Simulation summary

r2SCAN+rVV10 gives Tl5Se2Br [I4/mcm] a shear elastic modulus of 13.5 GPa, an elastic modulus of 34.8 GPa, a Poisson's coefficient ν of 0.29, a density ρ of 8.71 g cm⁻³, an inverse volume compressibility of 27.6 GPa and a universal elastic anisotropy index of 0.11.
DFT (r2SCAN) predicts that YMg4Ag [P-62m] has a nearest-neighbour bond length d(Mg–Ag) of 2.68 Å and a nearest-neighbour bond length d(Y–Ag) of 3.09 Å.
DFT (r2SCAN) predicts that BaCu2O2 [I41/amd] has a magnitude of CQ(Cu) of 52.6 MHz, a highest Cu NQR frequency of 27.4 MHz, an O-site Vzz of -4.32 ×10²¹ V/m², a η of the EFG at O of 0.84, a magnitude of CQ(O) of 2.68 MHz and a highest O NQR frequency of 0.726 MHz.
DFT (r2SCAN) predicts that LaSiBO5 stillwellite [P3121] has an average Bader charge of La of 2.30 e, an average Bader charge of Si of 3.31 e, an average Bader charge of B of 2.44 e and an average Bader charge of O of -1.61 e.
r2SCAN shifted to the HSE06 gap predicts that Li2MgW2O8 [P-1] has a RI at 589 nm (26° from the c axis) of 2.04, a principal refractive index at 589 nm (19° from a) of 2.13 and a refractive index at 589 nm for light polarized at 55° to b of 2.16.
r2SCAN+rVV10 gives ordered Hf0.2Ti0.8Se2 [P-3m1] a N(EF) of 0.12 per eV per atom.
DFT (r2SCAN) gives B2 PrCd an elastic constant C11 of 64.9 GPa, an elastic constant C12 of 43.9 GPa and an elastic constant C44 of 31.0 GPa.
DFT (r2SCAN) predicts that PdTeO4 [C2/c] has a mh* along b of 4.7 mₑ, an effective hole mass along the ab-plane normal of 6.4 mₑ and an a-axis hole effective mass of 48 mₑ.